Formula; Symmetry; Functional; Result
SrSiF₆; R3̄m; r2SCAN+rVV10; compression modulus 78 GPa
SrLa₂Cu₆; P6/mmm; LDA; theoretical band-gap energy 0.0 eV